1. N occupying the oxygen site in amorphous 1:1:2 In-Ga-Zn oxide, O site, originally CN = 3 with r(O–Ga) = 1.80, 1.88 Å and r(O–Zn) = 1.96 Å: DFT-HSE06 (remark: a learned potential made the glass; not checked against measurements, and a related check on crystals missed; a single hole may be bound too weakly; one site in one model) (0/+1) thermodynamic transition level below the conduction band edge 1.44 eV, (-1/0) thermodynamic transition level below the conduction band edge 0.91 eV, (0/+1) thermodynamic transition level above the valence band edge 1.12 eV, (-1/0) thermodynamic transition level above the valence band edge 1.65 eV
2. oxygen interstitial (O_i) in a-In-Ga-Zn-O with In:Ga:Zn = 5:1:6, at a site where it rests at charge 0 as a peroxide ion, with O bonded to Zn at 2.00 Å, In at 2.18 Å, and O bonded to Zn at 2.05 Å, In at 2.20 Å, In at 2.34 Å: DD-PBE0 (remark: a learned potential made the glass; not checked against measurements, and a related check on crystals missed; one site in one model; includes a lasting rearrangement of the glass) (-2/0) thermodynamic transition level below the conduction band edge 1.23 eV, (-2/0) thermodynamic transition level above the valence band edge 1.74 eV
3. self-trapped-hole peroxide state (q = +2) in amorphous Ga2O3, in the few-Å vicinity of a VBM O atom, initially threefold coordinated by Ga (1.80, 1.87, 2.13 Å): HISS (remark: a learned potential made the glass; not checked against measurements, and a related check on crystals missed; one site in one model) (0/+2) thermodynamic transition level below the conduction band edge 3.17 eV, (0/+2) thermodynamic transition level above the valence band edge 1.54 eV
4. an O vacancy in amorphous In-Zn oxide (In:Zn = 1:1), mean over 3 sites with 4 In around the O site: DFT-HSE06 (remark: a learned potential made the glass; not checked against measurements; the RPA puts such levels lower in energy; leaves out sites that trap nothing; some of its traps are shallow in r2SCAN, and may ionise in a larger cell) (0/+2) thermodynamic transition level below the conduction band edge -0.12 eV, E_CBM − ε(+2/0), with any energy-lowering hop made in each charge state -0.29 eV, +2/0 transition level below the conduction band, with both charges kept at one site -0.11 eV
5. substitutional N on the O site in amorphous Ga-Zn-O (Ga:Zn = 5:1), Ga–O bond distances of 1.79, 1.88 and 1.91 Å at this oxygen site before the defect is introduced: HISS (remark: a learned potential made the glass; not checked against measurements, and a related check on crystals missed; one site in one model) (-1/+1) thermodynamic transition level below the conduction band edge 2.41 eV, (-1/+1) thermodynamic transition level above the valence band edge 1.84 eV
6. an O vacancy in amorphous InGaZnO4 (cooled at 270 K/ps), mean over 5 sites with 2 In + 1 Ga around the O site: DFT-HSE06 (remark: a learned potential made the glass; not checked against measurements; the RPA puts such levels lower in energy; some of its traps are shallow in r2SCAN, and may ionise in a larger cell) (0/+2) thermodynamic transition level below the conduction band edge 0.15 eV, +2/0 transition level below the conduction band, with both charges kept at one site 0.31 eV
7. self-trapped holes (a peroxide at charge +2) in amorphous In-Ga oxide (In:Ga = 3:1), on atoms within a few Å of an O site at the top of the valence band, originally bonded to In at 2.01 Å, In at 2.09 Å, In at 2.11 Å: HISS (remark: a learned potential made the glass; not checked against measurements, and a related check on crystals missed; one site in one model) (0/+2) thermodynamic transition level below the conduction band edge 1.58 eV, (0/+2) thermodynamic transition level above the valence band edge 1.67 eV
8. oxygen interstitial (O_i) in amorphous In-Ga oxide with In:Ga = 1:5, where, in charge state 0, a peroxide bond joins an O lying 1.97 and 2.01 Å from two Ga atoms to an O lying 1.95 Å from Ga and 2.23 Å from In: DFT-HSE06 (remark: a learned potential made the glass; not checked against measurements, and a related check on crystals missed; a single hole may be bound too weakly; one site in one model) (-1/0) thermodynamic transition level below the conduction band edge 0.53 eV, (-2/-1) thermodynamic transition level below the conduction band edge 1.61 eV, (-1/0) thermodynamic transition level above the valence band edge 2.66 eV, (-2/-1) thermodynamic transition level above the valence band edge 1.59 eV
9. V_O containing one H in amorphous In_1Ga_3Zn_6O_x, mean over the 3 sites having 2 Ga and 2 Zn as neighbours: DFT-HSE06 (remark: a learned potential made the glass; not checked against measurements; the RPA puts such levels lower in energy; some of its traps are shallow in r2SCAN, and may ionise in a larger cell) (-1/+1) thermodynamic transition level below the conduction band edge -0.30 eV, E_CBM − ε(+1/-1), with any energy-lowering hop made in each charge state -0.40 eV
10. interstitial H in amorphous Ga-Zn oxide (Ga:Zn = 2:1), 168-atom sample no. 2: DFT-r2SCAN (remark: a learned potential made the glass; not checked against measurements; the RPA puts such levels lower in energy) position of the (+1/-1) defect level below the bottom of the conduction band (energetically most favourable site for each charge, hydride centres only at -1) -0.56 eV, +1/-1 transition level depth below the conduction band edge, from the global-minimum site of each charge state -0.17 eV
11. substitutional N on the O site in amorphous In-Ga-O (In:Ga = 1:2), Ga–O bond distances of 1.86, 1.87 and 2.06 Å at this oxygen site before the defect is introduced: DFT-HSE06 (remark: a learned potential made the glass; not checked against measurements, and a related check on crystals missed; a single hole may be bound too weakly; one site in one model) (0/+1) thermodynamic transition level below the conduction band edge 1.19 eV, (-1/0) thermodynamic transition level below the conduction band edge 0.99 eV, (0/+1) thermodynamic transition level above the valence band edge 1.68 eV, (-1/0) thermodynamic transition level above the valence band edge 1.87 eV
12. N on O's site in amorphous In-Ga-Zn oxide (In:Ga:Zn = 3:2:1), at an O site originally bonded to Zn at 2.01 Å, In at 2.04 Å, In at 2.10 Å: DFT-HSE06 (remark: a learned potential made the glass; not checked against measurements, and a related check on crystals missed; the RPA puts such levels lower in energy; one site in one model) (-1/+1) thermodynamic transition level below the conduction band edge 0.77 eV
13. peroxide defect formed by hole self-trapping (charge state +2) in amorphous In-Ga-Zn-O (In:Ga:Zn = 3:1:2), localized within a few Å of an O site at the valence band maximum, originally coordinated by one Zn (1.96 Å) and two In (2.05, 2.07 Å): DFT-HSE06 (remark: a learned potential made the glass; not checked against measurements, and a related check on crystals missed; one site in one model) (0/+2) thermodynamic transition level below the conduction band edge 1.37 eV, (0/+2) thermodynamic transition level above the valence band edge 0.78 eV
14. hydrogen interstitial (H_i) in a-In-Ga-Zn-O with In:Ga:Zn = 1:2:1, number of atoms: 171, sample index: 1: DFT-HSE06 (remark: a learned potential made the glass; not checked against measurements; the RPA puts such levels lower in energy) position of the (+1/-1) defect level below the bottom of the conduction band (energetically most favourable site for each charge, hydride centres only at -1) -0.64 eV, +1/-1 transition level depth below the conduction band edge, from the global-minimum site of each charge state -0.55 eV
15. N occupying the oxygen site in amorphous 1:4:1 In-Ga-Zn oxide, mean over 6 sites with 3 Ga around the replaced O: DFT-HSE06 (remark: a learned potential made the glass; not checked against measurements, and a related check on crystals missed; a single hole may be bound too weakly) (0/+1) thermodynamic transition level below the conduction band edge 0.92 eV, (-1/0) thermodynamic transition level below the conduction band edge 1.25 eV, (0/+1) thermodynamic transition level above the valence band edge 2.03 eV, (-1/0) thermodynamic transition level above the valence band edge 1.70 eV
16. oxygen interstitial (O_i) in amorphous In-Zn oxide with In:Zn = 1:3, at a site where it rests at charge 0 as a peroxide ion, with O bonded to Zn at 1.98 Å, In at 2.18 Å, and O bonded to Zn at 1.94 Å, Zn at 2.08 Å, In at 2.27 Å: DD-PBE0 (remark: a learned potential made the glass; not checked against measurements, and a related check on crystals missed; one site in one model; includes a lasting rearrangement of the glass) (-2/0) thermodynamic transition level below the conduction band edge 0.99 eV, (-2/0) thermodynamic transition level above the valence band edge 1.79 eV
17. F occupying the oxygen site in amorphous 2:1:2 In-Ga-Zn oxide, O site, originally CN = 3 with r(O–Ga) = 1.82, 1.85 Å and r(O–Zn) = 1.98 Å: DFT-r2SCAN (remark: a learned potential made the glass; not checked against measurements; one site in one model; in a larger cell the conduction band may take its electrons; includes a lasting rearrangement of the glass) (-1/+1) thermodynamic transition level below the conduction band edge -1.15 eV
18. an O vacancy in amorphous In-Ga-Zn oxide (In:Ga:Zn = 1:3:2), 168-atom sample no. 2: DFT-r2SCAN (remark: a learned potential made the glass; not checked against measurements; the RPA puts such levels lower in energy; corrected for the glass's own relaxation) +2/0 transition level depth below the conduction band edge, from the global-minimum site of each charge state -0.28 eV
19. N occupying the oxygen site in amorphous 2:3:1 In-Ga-Zn oxide, at the oxygen site bound to gallium at 1.95 and 2.12 Å and to indium at 2.13 and 2.30 Å prior to defect formation: HSE06 (relaxed in HSE06) (remark: a learned potential made the glass; not checked against measurements, and a related check on crystals missed; one site in one model) (0/+1) thermodynamic transition level below the conduction band edge 0.80 eV, (-1/0) thermodynamic transition level below the conduction band edge 1.25 eV, (-1/+1) thermodynamic transition level above the valence band edge 1.56 eV, (0/+1) thermodynamic transition level above the valence band edge 1.79 eV, (-1/0) thermodynamic transition level above the valence band edge 1.34 eV
20. substitutional F on the O site in amorphous Ga-Zn-O (Ga:Zn = 1:5), at an O site with original Zn–O bond lengths of 1.93, 1.95, 1.95 and 2.02 Å: DFT-HSE06 (remark: a learned potential made the glass; not checked against measurements; one site in one model; the ion has left its site, so it's more like an interstitial near a neutral vacancy) (-1/+1) thermodynamic transition level below the conduction band edge -0.12 eV
21. hydrogen interstitial (H_i) in amorphous In-Zn oxide with In:Zn = 5:1, site-averaged value: HSE06 (relaxed in HSE06) (remark: a learned potential made the glass; not checked against measurements; the RPA puts such levels lower in energy; some of its traps are shallow in r2SCAN, and may ionise in a larger cell) (-1/+1) thermodynamic transition level below the conduction band edge -1.10 eV, E_CBM − ε(+1/-1), with any energy-lowering hop made in each charge state -1.12 eV
22. substitutional N on the O site in amorphous In-Zn-O (In:Zn = 1:2), at an O site originally bonded to Zn at 1.93 Å, Zn at 2.07 Å, Zn at 2.07 Å, Zn at 2.15 Å, Zn at 2.16 Å: DD-PBE0 (remark: a learned potential made the glass; not checked against measurements, and a related check on crystals missed; one site in one model) (-1/+1) thermodynamic transition level below the conduction band edge 0.99 eV, (-1/+1) thermodynamic transition level above the valence band edge 1.70 eV
23. peroxide state of self-trapped holes (charge +2) in amorphous In-Zn oxide with cation ratio In:Zn = 2:1, on atoms within a few Å of an O site at the top of the valence band, originally bonded to Zn at 1.98 Å, Zn at 1.98 Å, In at 2.09 Å, In at 2.21 Å: HISS (remark: a learned potential made the glass; not checked against measurements, and a related check on crystals missed; one site in one model) (0/+2) thermodynamic transition level below the conduction band edge 1.70 eV, (0/+2) thermodynamic transition level above the valence band edge 0.99 eV
24. N occupying the oxygen site in amorphous 1:1:4 In-Ga-Zn oxide, at an O site with original Zn–O bond lengths of 1.94, 1.99, 2.01 and 2.02 Å: HISS (remark: a learned potential made the glass; not checked against measurements, and a related check on crystals missed; one site in one model; may include the glass's own relaxation; includes a lasting rearrangement of the glass) (-1/+1) thermodynamic transition level below the conduction band edge 1.00 eV, (-1/+1) thermodynamic transition level above the valence band edge 2.29 eV
25. self-trapped holes (a peroxide at charge +2) in amorphous In2O3, on atoms within a few Å of an O site at the top of the valence band, originally bonded to In at 2.14 Å, In at 2.21 Å, In at 2.31 Å, In at 2.31 Å: DD-PBE0 (remark: a learned potential made the glass; not checked against measurements, and a related check on crystals missed; one site in one model) (0/+2) thermodynamic transition level below the conduction band edge 1.32 eV, (0/+2) thermodynamic transition level above the valence band edge 1.22 eV
26. N on O's site in amorphous In-Ga-Zn oxide (In:Ga:Zn = 3:1:1), at an O site originally bonded to Ga at 1.86 Å, Zn at 2.06 Å, In at 2.34 Å, In at 2.48 Å: HSE06 (relaxed in HSE06) (remark: a learned potential made the glass; not checked against measurements, and a related check on crystals missed; the RPA puts such levels lower in energy; one site in one model) (-1/+1) thermodynamic transition level below the conduction band edge 0.33 eV
27. substitutional F on the O site in amorphous In-Ga-O (In:Ga = 2:1), O site originally coordinated by Ga (1.85 Å) and two In (2.07 and 2.11 Å): DD-PBE0 (remark: a learned potential made the glass; not checked against measurements; one site in one model; may include the glass's own relaxation) (-1/+1) thermodynamic transition level below the conduction band edge -0.83 eV
28. oxygen interstitial (O_i) in a-In-Ga-Zn-O with In:Ga:Zn = 2:1:1, at a site where it rests at charge 0 as a peroxide ion, with O bonded to In at 2.19 Å, In at 2.19 Å, and O bonded to Zn at 1.94 Å, Zn at 2.04 Å: HSE06 (relaxed in HSE06) (remark: a learned potential made the glass; not checked against measurements, and a related check on crystals missed; one site in one model) (-1/0) thermodynamic transition level below the conduction band edge 0.62 eV, (-2/-1) thermodynamic transition level below the conduction band edge 1.30 eV, (-2/0) thermodynamic transition level above the valence band edge 1.42 eV, (-1/0) thermodynamic transition level above the valence band edge 1.76 eV, (-2/-1) thermodynamic transition level above the valence band edge 1.08 eV
29. oxygen interstitial (O_i) in amorphous Ga-Zn oxide with Ga:Zn = 1:1, at a site where it rests at charge 0 as a peroxide ion, with O bonded to Zn at 2.02 Å, Ga at 2.04 Å, Zn at 2.25 Å, and O bonded to Zn at 1.99 Å, Zn at 2.02 Å: HSE06 (relaxed in HSE06) (remark: a learned potential made the glass; not checked against measurements, and a related check on crystals missed; one site in one model) (-1/0) thermodynamic transition level below the conduction band edge 1.12 eV, (-2/-1) thermodynamic transition level below the conduction band edge 1.84 eV, (-2/0) thermodynamic transition level above the valence band edge 1.71 eV, (-1/0) thermodynamic transition level above the valence band edge 2.07 eV, (-2/-1) thermodynamic transition level above the valence band edge 1.35 eV
30. interstitial O2 in an amorphous In–Ga–Zn oxide with atomic ratio In:Ga:Zn = 4:2:3, adjacent to a void, where the charge 0 state is a triplet O2 molecule with one O bound to In (2.58 Å) and one bound to no metal: HSE06 (relaxed in HSE06) (remark: a learned potential made the glass; not checked against measurements, and a related check on crystals missed; one site in one model) (-2/0) thermodynamic transition level below the conduction band edge 0.79 eV, (-1/0) thermodynamic transition level below the conduction band edge 0.91 eV, (-2/-1) thermodynamic transition level below the conduction band edge 0.68 eV
31. N on O's site in amorphous In-Ga-Zn oxide (In:Ga:Zn = 10:1:1), at an O site originally bonded to In at 2.09 Å, In at 2.15 Å, In at 2.18 Å: DD-PBE0 (remark: a learned potential made the glass; not checked against measurements, and a related check on crystals missed; a single hole may be bound too weakly; one site in one model) (0/+1) thermodynamic transition level below the conduction band edge 0.90 eV, (-1/0) thermodynamic transition level below the conduction band edge 0.53 eV, (0/+1) thermodynamic transition level above the valence band edge 1.87 eV, (-1/0) thermodynamic transition level above the valence band edge 2.24 eV
32. F occupying the oxygen site in amorphous 2:1:3 In-Ga-Zn oxide, where the host O atom was bonded to Zn at 2.16 Å and to In at 2.05, 2.28 and 2.29 Å: DFT-r2SCAN (remark: a learned potential made the glass; not checked against measurements; one site in one model; the ion has left its site, so it's more like an interstitial near a neutral vacancy; in a larger cell the conduction band may take its electrons) (-1/+1) thermodynamic transition level below the conduction band edge -1.48 eV